Task: estimate the DFT (PBEsol) result for the band of the antisymmetric Hf-Cl stretch of Cl bonded to Hf (one mode per cell) at the reacting site after the step Hf-O-H* + HfCl4 → Hf-O-HfCl3* + HCl (earlier: HfCl4 binds at O-H and loses Cl as HCl, then H2O replaces the grafted group's Cl with OH, releasing HCl (three times)) on low-cristobalite SiO2(101) (single-silanol coverage: 4.9 nm⁻²) (1.6 nm² surface cell) (remark: the product may have lower forms).
Answer: mean length of the stretching bonds 2.402 Å